Compound, Theory, Remark, E_ads of the last O atoms [eV], Average E_ads of O [eV]
atomic oxygen on the Nb(110) surface following a 300 L O2 exposure at 600 K, the mean of r²SCAN and BEEF-vdW, a bulk oxide is more stable, -3.55, -4.30
O adlayer formed by exposing a monolayer of Rh on Ir(111) to 30 langmuir of O2 at 400 K, PET-MAD (a learned potential), -, -1.63, -2.44
"oxygen on Mo(110), after 10 L of O2 at 450 K", BEEF-vdW (VASP), -, -3.44, -3.82
atomic oxygen on the Ir(111) surface following a 100 L O2 exposure at 300 K, the mean of r²SCAN and BEEF-vdW, a bulk oxide is more stable, -0.729, -1.38
O adlayer formed by exposing a monolayer of Pd on Au(111) to 3 langmuir of O2 at 350 K, the mean of r²SCAN and BEEF-vdW, -, -1.39, -1.35
atomic oxygen on the Pt(111) surface following a 1000 L O2 exposure at 250 K, PET-MAD (a learned potential), -, -0.794, -1.47
atomic oxygen on the Os(0001) surface following a 1000 L O2 exposure at 350 K, BEEF-vdW (VASP), -, -1.43, -1.98
atomic oxygen on the Ru(0001) surface following a 3 L O2 exposure at 300 K, the mean of r²SCAN and BEEF-vdW, -, -2.26, -2.71